Computed values

Within HSE06, RbAc4Sb3S2 in R3m is found to have a theoretical band gap of 0.59 eV.
Within r2SCAN, spinel zinc gallium oxide in Fd-3m, cubic is found to have a theoretical band gap of 3.23 eV.
Be7Si7B2As16 in P-4, tetragonal was studied in HSE06, where its theoretical band gap equals 1.49 eV.
Na2Cd2S3 in R-3m was studied in HSE06+D3, where its theoretical band gap equals 2.49 eV.
Within HSE06, TlTiSbO6 in P312, trigonal is found to have a theoretical band gap of 3.05 eV.
BaSrTa2O7 in Immm, orthorhombic was studied in an optimally tuned hybrid with spin-orbit coupling, where its theoretical band gap equals 4.41 eV.
MgAlBO4 in P1, triclinic was studied in HSE06, where its theoretical band gap equals 7.52 eV.
Within HSE06, Ba9BiV5O24 in Cm, monoclinic is found to have a theoretical band gap of 4.02 eV.
Ni3Cu2Ga5 in P4/mmm was studied in r2SCAN, where its theoretical band gap equals 0.00 eV.
RhPdCu2ZnAl3 in P4/nmm, tetragonal was studied in HSE06, where its theoretical band gap equals 0.00 eV.
Within r2SCANh, Mg23SnW8O48 in P1, triclinic is found to have a theoretical band gap of 2.02 eV.
GaV3O9 in C2/c, monoclinic was studied in an optimally tuned hybrid with spin-orbit coupling, where its theoretical band gap equals 4.59 eV.
Within r2SCAN, Hf2ZrTi2Os5Ir5Al5 in P4mm, tetragonal is found to have a theoretical band gap of 0.00 eV.
Within HSE06, GdZr6WO16 in I-4m2, tetragonal is found to have a theoretical band gap of 2.18 eV.
Within HSE06, GeW8Se7S8 in P3m1, trigonal is found to have a theoretical band gap of 0.05 eV.
Within HSE06, RbCuMo2O8 in P-3, trigonal is found to have a theoretical band gap of 2.69 eV.
TlBa2RhNb2O9 in P-3m1, trigonal was studied in HSE06, where its theoretical band gap equals 2.70 eV.
Within r2SCAN+rVV10, Ba5Bi3 in P63/mcm, hexagonal is found to have a theoretical band gap of 0.16 eV.
Within HSE06, NaGd2Al3Si2O12 in I41/acd, tetragonal is found to have a theoretical band gap of 5.77 eV.
Na2WO4 in Fd-3m was studied in HSE06, where its theoretical band gap equals 6.75 eV.
Within HSE06, MgSe (magnesium selenide) in P42/mnm, tetragonal is found to have a theoretical band gap of 3.63 eV. Measurements on MgSe (zinc blende, F-43m) find a band gap of 4.05 eV (300 K).
ZrCoNi4 in F-43m, cubic was studied in r2SCAN, where its theoretical band gap equals 0.00 eV.
Within HSE06+D3, GeSi3C4 in Pmn21, orthorhombic is found to have a theoretical band gap of 3.19 eV.
Within HSE06, SiC2 in P41212 is found to have a theoretical band gap of 3.17 eV.
Within r2SCANh, Zn4Be12PoSe15 in Cm, monoclinic is found to have a theoretical band gap of 2.75 eV.
Within HSE06, Ca9Si4O16(O2) in P21/c, monoclinic is found to have a theoretical band gap of 4.68 eV.
Zn2AlSbSe2 in C222, orthorhombic was studied in r2SCAN, where its theoretical band gap equals 1.20 eV.
La8Sc8SbAsSe12S8Br2 in P1, triclinic was studied in G0W0 with spin-orbit coupling, where its theoretical band gap equals 2.15 eV.
Within HSE06, Li2CaSiO4 (lithium calcium orthosilicate) in I-42m, tetragonal is found to have a theoretical band gap of 7.30 eV.
Within HSE06+D3, CuSO3F in Pbca is found to have a theoretical band gap of 3.72 eV.
Within HSE06, PbSi2O5 in P21/c, monoclinic is found to have a theoretical band gap of 5.27 eV.
ZnBe3Se4 in Pm, monoclinic was studied in HSE06, where its theoretical band gap equals 3.58 eV.